Calculated properties

Crystal, Case, Method, Remark, Isotropic ¹¹⁵In HFCC [MHz], Smallest-magnitude principal value of the ¹¹⁵In hyperfine tensor [MHz], Principal value of A(¹¹⁵In) with the second-largest magnitude [MHz], Strongest principal hyperfine coupling to the indium-115 nucleus [MHz]
a-InGaZnO4 model prepared by cooling at 3 K/ps, "In atom (neighbours O at 2.04, 2.09, 2.12, 2.17 and 2.22 Å; H at 2.45 Å; nearest metal Zn at 2.91 Å; 2.45 Å from the defect) at interstitial H (charge 0; as H on metal; nearest metals Zn at 1.7 Å, In at 2.4 Å, Ga at 2.5 Å, Ga at 2.6 Å and In at 3.0 Å)", r²SCAN, a learned potential made the glass; this method's Ga and In couplings were 30 to 70% too small in two measured radicals; the isotropic part lacks core polarization; this form is never the stable one in HSE06, -116, -113, -114, -120